DFT results

Ru₂Sc₃Mg (space group No. 123), Pt_{Ru} center, sublattice concentration 1/8 by HSE06 -> density of states within about 0.4 eV of the Fermi energy 0.401 states/eV per atom
L1₁-ordered CuPt, Sn_{Pt} center, sublattice concentration 1/16 by HSE06 -> density of states within about 0.4 eV of the Fermi energy 0.353 states/eV per atom
BiNb₃ (space group No. 223), Sn_{Bi} center, sublattice concentration 1/8 by BEEF-vdW -> density of states within about 0.4 eV of the Fermi energy 0.848 states/eV per atom
Rh₂Pu (space group No. 227), Ni_{Rh} center, sublattice concentration 1/16 by r2SCAN (remark: doubtful: the cells may be in different spin or electronic states, so their differences needn't come from the stated change) -> density of states within about 0.4 eV of the Fermi energy 1.387 states/eV per atom, electron spin polarization in an energy window around E_F 67.08 %, total spin moment per cell 38.61 Bohr magnetons, highest spin magnetic moment among all atomic sites 5.161 Bohr magnetons
Ga₄NPAs₂ (space group No. 25) by HSE06 (remark: doubtful: the average over energy may be far from the value at the Fermi level itself, and can even change the other way) -> density of states within about 0.4 eV of the Fermi energy 0.017 states/eV per atom
NiAs-type AlAs (space group P63/mmc), O substituting for As, 1 in 18 by SOGGA -> density of states within about 0.4 eV of the Fermi energy 0.195 states/eV per atom
Sn₅In₃ (space group No. 47) by PBEsol -> density of states within about 0.4 eV of the Fermi energy 0.518 states/eV per atom
Ti6RuCu5 (space group Cmm2) by PBEsol -> density of states within about 0.4 eV of the Fermi energy 0.780 states/eV per atom, G_VRH 63.16 GPa, Hill-averaged Young's modulus 166.3 GPa, Poisson's ratio (Voigt–Reuss–Hill average) 0.317, polycrystalline longitudinal elastic wave velocity v_l 5.797 km s⁻¹, S-wave velocity of the polycrystalline material 3.003 km s⁻¹
Sn₂Pt₉Mn (space group No. 123), neutral V_{Pt} center (site 1 of 4), supercell of 24 atoms by PBEsol -> density of states within about 0.4 eV of the Fermi energy 0.695 states/eV per atom, electron spin polarization in an energy window around E_F 28.21 %, total spin moment per cell 8.351 Bohr magnetons, highest spin magnetic moment among all atomic sites 3.788 Bohr magnetons
MoVTi₆C₄ (space group No. 160) by LDA -> density of states within about 0.4 eV of the Fermi energy 0.777 states/eV per atom
W₃Ta₂C₅ (space group No. 187), Nb_{Ta} center, Nb doping level: 25% by PBEsol -> density of states within about 0.4 eV of the Fermi energy 0.415 states/eV per atom
La₈Ge₅Sb (space group No. 82), neutral V_{La} center (9-fold site), supercell of 28 atoms by vdW-DF2 (remark: doubtful) -> density of states within about 0.4 eV of the Fermi energy 0.635 states/eV per atom
SrPt2GaGe (space group P4/nmm), neutral Sr vacancy, 30-atom cell by HSE06 -> density of states within about 0.4 eV of the Fermi energy 0.464 states/eV per atom
Al₈AgCuRh₂ (space group No. 2), neutral Oᵢ center, supercell of 24 atoms by N12 -> density of states within about 0.4 eV of the Fermi energy 0.266 states/eV per atom
InNb₄C₂P (space group No. 187), As_{P} center, sublattice concentration 1/4 by rVV10 -> density of states within about 0.4 eV of the Fermi energy 0.434 states/eV per atom
Co₅Se₈ (space group No. 119) by LDA -> density of states within about 0.4 eV of the Fermi energy 0.731 states/eV per atom
Ga₃CuHf₃ (space group No. 12), Ta_{Hf} center (9-fold site), Ta doping level: 16.7% by LDA -> density of states within about 0.4 eV of the Fermi energy 0.560 states/eV per atom
Al₃W (space group No. 25), Mn_{W} center, sublattice concentration 1/8 by HSE06 (remark: doubtful: the cell isn't fully relaxed) -> density of states within about 0.4 eV of the Fermi energy 0.247 states/eV per atom, electron spin polarization in an energy window around E_F -16.18 %, total spin moment per cell 3.181 Bohr magnetons, highest spin magnetic moment among all atomic sites 3.849 Bohr magnetons
Al₅NiLa₃ (space group No. 157), neutral V_{Al} center (6-fold site), supercell of 27 atoms by HSE12s+SOC -> density of states within about 0.4 eV of the Fermi energy 0.489 states/eV per atom
BiMg₂N (space group No. 166) by WC -> density of states within about 0.4 eV of the Fermi energy 0.144 states/eV per atom
In₅Ag₂ (space group No. 139) by PBEsol -> density of states within about 0.4 eV of the Fermi energy 0.394 states/eV per atom
Zr₅InN₄ (space group No. 12) by r2SCAN -> density of states within about 0.4 eV of the Fermi energy 0.504 states/eV per atom
MgCoPd6 (space group P4/mmm), Cd substituting for Pd (next to 4 Mg and 8 Pd), 1 in 24 by r2SCAN -> density of states within about 0.4 eV of the Fermi energy 0.797 states/eV per atom, electron spin polarization in an energy window around E_F -25.41 %, total spin moment per cell 12.85 Bohr magnetons, highest spin magnetic moment among all atomic sites 2.250 Bohr magnetons
NbTiHf₂Si₈ (space group No. 6), neutral V_{Si} center (site 4 of 8), supercell of 24 atoms by HSE06 -> density of states within about 0.4 eV of the Fermi energy 0.239 states/eV per atom
AlAg₂ (space group No. 8) by HISS -> density of states within about 0.4 eV of the Fermi energy 0.225 states/eV per atom
CaMgSn6 (space group P4/mmm), Ta substituting for Ca, 1 in 4 by HSE06 -> density of states within about 0.4 eV of the Fermi energy 0.399 states/eV per atom
Cu3Au-type SnPt₃, Sc_{Sn} center, sublattice concentration 1/8 by HSE06 -> density of states within about 0.4 eV of the Fermi energy 0.275 states/eV per atom
W₃TaS₂Se₆ (space group No. 6), neutral W_{Se} center (site 5 of 6), supercell of 24 atoms by OFR2 -> density of states within about 0.4 eV of the Fermi energy 0.420 states/eV per atom
Al₂ZnNi₂ (space group No. 127), neutral Ni_{Zn} center, supercell of 30 atoms by LAK -> density of states within about 0.4 eV of the Fermi energy 0.318 states/eV per atom
1T-PdSe2 (space group P-3m1), neutral Pd vacancy, 27-atom cell by HSE06 -> density of states within about 0.4 eV of the Fermi energy 0.338 states/eV per atom
Al₃Ti₂Hf₂ (space group No. 65) by TM -> density of states within about 0.4 eV of the Fermi energy 0.594 states/eV per atom
Ni₆Pt₂LaCaB₂ (space group No. 191), neutral La_{Pt} center, supercell of 36 atoms by PBEsol -> density of states within about 0.4 eV of the Fermi energy 0.409 states/eV per atom